HSE06 hybrid DFT run on monoclinic Co3 Fe3 Ni1 Pt1 (C2/m, #12) (remark: doubtful: it relaxed to a cell whose proportions differ from the given one's by over 8%) finished: electronic density of states near the Fermi level (within about 0.4 eV) = 0.257 states/eV per atom, electron spin polarization in an energy window around EF = -23.74 %, G_Hill = 55.42 GPa, isotropic Young's modulus in the Voigt–Reuss–Hill (VRH) scheme = 148.6 GPa, maximum local spin moment = 3.431 μB, Hill-averaged Poisson ratio = 0.341
WC run on rhombohedral Co1 O2 Pt1 (R-3m, #166), Ni_Co, doped with 25% nickel (remark: doubtful) finished: electronic density of states near the Fermi level (within about 0.4 eV) = 0.346 states/eV per atom
DFT (PBEsol) run on tetragonal Cu1 Ni2 Sn1 (P4/mmm, #123), neutral V_Ni, 32-atom supercell finished: electronic density of states near the Fermi level (within about 0.4 eV) = 0.531 states/eV per atom
HSE06 hybrid DFT run on eta-Fe5Si3, Mo_Fe (15-fold site), substituted fraction x = 1/20 (remark: doubtful: the cell isn't fully relaxed) finished: electronic density of states near the Fermi level (within about 0.4 eV) = 0.257 states/eV per atom, electron spin polarization in an energy window around EF = -9.96 %, cell spin magnetic moment = 44.39 μB, maximum local spin moment = 3.127 μB
r2SCAN meta-GGA run on Sc4Ag2ZnAl (R-3m) finished: electronic density of states near the Fermi level (within about 0.4 eV) = 0.792 states/eV per atom
DFT (PBEsol) run on cubic Co1 Ga2 Ru1 (Fm-3m, #225) finished: electronic density of states near the Fermi level (within about 0.4 eV) = 0.605 states/eV per atom
r²SCAN+rVV10 run on monoclinic Hf2 Se7 Ta2 Te1 (Pm, #6), neutral Ta_i, 24-atom supercell finished: electronic density of states near the Fermi level (within about 0.4 eV) = 0.331 states/eV per atom
DFT (PBEsol) run on tetragonal Al3 Au4 La2 Si1 (P-4m2, #115), Zn_Au (site 1 of 3), substituted fraction x = 1/16 finished: electronic density of states near the Fermi level (within about 0.4 eV) = 0.484 states/eV per atom